Computed values

MoSi2 in I4/mmm, decohesion at a (001) layer of aluminum atoms substituting for silicon, C11b structure, 2.44 Al per nm² or 1 per 4 primitive cells of the plane, charge-neutral cell, cleaved between atomic planes 1.33 Å apart, Si-terminated on both sides
functional: PBEsol on rescaled r²SCAN geometries
remark: not checked against measurements
change in the relaxed work of separation per Al atom (its segregation energy from the crystal to the new surface, negative if it embrittles): -0.28 eV
relative change in the relaxed work of separation (from the pure crystal's): -2.1 %
relaxed work of separation (both faces together): 5.17 J/m²